Ba3Ga4O9 in P-1, element: O, site: O4; BSE on r2SCAN; depth of the O K edge's first peak under the conduction band by the Bethe-Salpeter equation -0.6 eV; linear dichroism of the O K edge 1.66 Mb